Formula; Space group; System; Method; Remark; Result
Si2CN4; Aea2; Pb on Si's site; G0W0 from r²SCAN + r²SCAN relaxation energies; "spin-orbit coupling matters here, and is left out; a charge may not be stable; the host's gap may be too narrow; not converged with the cell's size; not checked against measurements"; "transition level above valence band (0/-1) 2.97 eV; transition level above valence band (-1/-2) 2.94 eV"
wurtzite GaN; P63mc; interstitial Ta, net spin 1 μB at charge +2 and 0 μB at charge +1, in a metastable form at charge +2; DD-r²SCAN; the same atoms are lower as another defect; "transition level above valence band (+2/+1) 2.21 eV; transition level below conduction band (+2/+1) 1.48 eV"